First-principles data

Within r2SCAN-L, Ca2IrPdZn (1 0 0) (No. 44) (t_film = 4.2 Å) is found to have a D(E) averaged from about 0.2 eV below to about 0.2 eV above EF of 0.558 states/eV per atom.

Antimony on the tin site (site 2 of 4) in Si6CSn4Ge (No. 1) (site fraction 1/12) was studied in OFR2 (remark: doubtful: it includes the strain energy of another functional's geometry), where its substitutional energy equals 0.5 eV.

Within r2SCAN, Nb is found to have a D(E) averaged from about 0.4 eV below to about 0.4 eV above EF of 1.415 states/eV per atom.

CsCaSbBr6 (No. 149) was studied in MACE-MPA-0 (machine-learned potential), where its arithmetic mean of the Voigt and Reuss shear moduli equals 3.97 GPa, its isotropic Young's modulus in the Voigt–Reuss–Hill (VRH) scheme equals 10.46 GPa, its elastic stiffness coefficient c11 equals 18.71 GPa, its elastic stiffness coefficient c12 equals 9.04 GPa, its elastic stiffness coefficient c13 equals 6.15 GPa and its elastic stiffness coefficient c33 equals 10.89 GPa.

A neutral nickel antisite on the aluminum site (8-fold site) in PtNi6AgAl8 (No. 65) (32-atom supercell, referenced to the pure elements) was studied in PET-OMat-S (machine-learned potential), where its formation enthalpy equals 1.0 eV.

Gold on the zinc site in LaZnC (No. 12) (site fraction 1/8) was studied in PBEsol, where its D(E) averaged from about 0.4 eV below to about 0.4 eV above EF equals 0.689 states/eV per atom.

Within LDA, Au4InGa2 (10-11) (No. 166) (t_film = 7.3 Å) is found to have a D(E) averaged from about 0.2 eV below to about 0.2 eV above EF of 0.388 states/eV per atom.

Ba2Sc2Sb2P (1 0 0) (No. 139) (t_film = 7.4 Å) was studied in r2SCAN, where its average nearest-neighbor distance ⟨dNN⟩ equals 2.859 Å, its separation of the film's two opposite outermost atomic planes equals 5.404 Å and its minimum nearest-neighbour distance equals 2.469 Å.

Within LDA, arsenic on the phosphorus site in SrRuP2O8 (No. 12) (site fraction 1/6) is found to have a calculated largest gap near EF of 1.053 eV and a calculated gap between the highest occupied and lowest unoccupied levels of 0.000 eV.

Zinc on the aluminum site in Sr3TaAl2O9 (No. 164) (site fraction 1/6) was studied in HSE06, where its D(E) averaged from about 0.4 eV below to about 0.4 eV above EF equals 0.346 states/eV per atom.

LaCoPoO6 (No. 149) was studied in PBEsol (remark: without LO-TO splitting), where its highest Γ-point phonon frequency equals 640 cm-1.

The (110) surface of MoCo2Al (P4/mmm) (3.8 Å film) was studied in r2SCAN, where its electron work function equals 4.6 eV.

Sc3GeN (1 0 0) (No. 127) (t_film = 9.1 Å) was studied in HSE06, where its D(E) averaged from about 0.2 eV below to about 0.2 eV above EF equals 0.623 states/eV per atom.

The (111) surface of Rb2ReI6 (Fm-3m) (19.4 Å film) was studied in LDA (remark: not the ground state), where its ionization potential equals 5.4 eV.

Within PBEsol, a neutral silver interstitial in AgPbSeF (No. 129) (32-atom supercell, referenced to the pure elements) is found to have a formation enthalpy of 2.2 eV.

A neutral chromium interstitial in Cr2Ta2C3 (No. 2) (calculated in a cell of 35 atoms) was studied in PBEsol+DMFT, where its largest persistent d-electron local moment in the paramagnet equals 0.320 μ_B and its largest instantaneous d-electron local moment equals 1.923 μ_B.